Calculated properties

Formula, Symmetry, System, Theory, Remark, Result
LaIr3, R-3m, -, LAK, -, mean density of states in a window of roughly ±0.4 eV centred on EF 0.789 states/eV per atom
NbMo₃Se₈, Pmm2, ε_biax = -2.25% in the (001) plane, DFT (LDA), doubtful, mean density of states in a window of roughly ±0.4 eV centred on EF 0.275 states/eV per atom
CoNiSi₄, C2/m, -, DFT-PBE, -, mean density of states in a window of roughly ±0.4 eV centred on EF 0.183 states/eV per atom
Au₂CuSn₃, R-3c, under 3 GPa pressure, DFT-PBEsol, "doubtful: the average over energy may be far from the value at the Fermi level itself, and can even change the other way", mean density of states in a window of roughly ±0.4 eV centred on EF 0.338 states/eV per atom
Sr₃HfRuO₇, I4mm, ε_biax = +0.8% in the (001) plane, DFT-PBE, doubtful, mean density of states in a window of roughly ±0.4 eV centred on EF 0.238 states/eV per atom; strain energy 1.307 meV atom⁻¹
TaAsO, P2₁/c, -, DFT-PBEsol, -, mean density of states in a window of roughly ±0.4 eV centred on EF 0.415 states/eV per atom
Si₇C₄Ge₃, Imm2, "(001)-plane biaxial strain: +3%, cell clamped out of plane", DFT-PBEsol, -, mean density of states in a window of roughly ±0.4 eV centred on EF 0.147 states/eV per atom; strain energy 22.18 meV atom⁻¹; mean in-plane stress (negative in compression) 7.893 GPa
WMo₂ReS₈, P3m1, +1.5% [1-100]/[11-20] shear strain, GFN1-xTB (tight binding), -, mean density of states in a window of roughly ±0.4 eV centred on EF 0.288 states/eV per atom
Mo3ReS8, P-6m2, -3.6% biaxial strain in the (0001) plane, PBE+D3(BJ), -, mean density of states in a window of roughly ±0.4 eV centred on EF 0.196 states/eV per atom; strain energy 33.57 meV atom⁻¹; mean in-plane stress (negative in compression) -9.497 GPa
Ti2VSnSe8, P-3m1, -, LDA (VWN), -, mean density of states in a window of roughly ±0.4 eV centred on EF 0.450 states/eV per atom; spin polarization near the Fermi level 26.15 %; maximum atom-resolved spin moment 1.051 Bohr magnetons
AlTaS₄, P-6m2, -, DFT (LDA), -, mean density of states in a window of roughly ±0.4 eV centred on EF 0.605 states/eV per atom
MnVNP, Cc, ε_biax = +1.6% in the (001) plane, DFT (r2SCAN), "doubtful: the average over energy may be far from the value at the Fermi level itself, and can even change the other way", mean density of states in a window of roughly ±0.4 eV centred on EF 0.739 states/eV per atom
V2S3Te, Imm2, on the lattice of Mo2S3Te, PBE+D3(BJ), -, mean density of states in a window of roughly ±0.4 eV centred on EF 0.613 states/eV per atom; spin polarization near the Fermi level -17.35 %; maximum atom-resolved spin moment 0.726 Bohr magnetons
NbPt3Se8, P2/m, -, DFT (LDA), -, mean density of states in a window of roughly ±0.4 eV centred on EF 0.414 states/eV per atom
InAuO, P-42m, under 6 GPa pressure, DFT-PBEsol, -, mean density of states in a window of roughly ±0.4 eV centred on EF 0.221 states/eV per atom
Ta₂SSe₃, Pm, -, DFT (LDA), "doubtful: the average over energy may be far from the value at the Fermi level itself, and can even change the other way", mean density of states in a window of roughly ±0.4 eV centred on EF 0.624 states/eV per atom